DFT results

We ran r2SCAN on Y2Cu3 (Cmcm) and found that its elastic constant C11 is 90.1 GPa, its elastic constant C12 is 57.5 GPa, its elastic constant C13 is 60.3 GPa, its elastic constant C22 is 108 GPa, its elastic constant C23 is 79.0 GPa and its elastic constant C33 is 119 GPa.